When the V_S⁰ defect in InGaS₃ [Cmc2₁, #36] is calculated with r2SCAN+rVV10, the vacancy-induced change in total magnetic moment is 0.00 μ_B.
When the V_O⁰ defect in CCTO [Im-3, #204] is calculated with DFT (r2SCAN), the vacancy-induced change in total magnetic moment is 0.64 μ_B.
We ran r2SCANh on the V_N⁰ defect in disilicon dinitride oxide [Cmc2₁, #36] and found that its vacancy-induced change in total magnetic moment is 1 μ_B.
When the V_Cd⁰ defect in HgCd₂Te₂S [Cmc2₁, #36] is calculated with r2SCAN+rVV10, the vacancy-induced change in total magnetic moment is 0.00 μ_B.